r2SCAN+SOC gives a neutral Ga vacancy (site 1 of 5) in Y3AgGa12 (P4/mmm) (32-atom cell, from the pure elements) (remark: doubtful: it includes the strain energy of another functional's geometry) an E$_{f}$ of 0.73 eV. TM gives a neutral Y vacancy (next to 1 Bi and 5 Te) in Y4BiTe3 (I4/mmm) (40-atom cell, from the pure elements) (remark: doubtful: it includes the strain energy of another functional's geometry) an E$_{f}$ of 0.74 eV.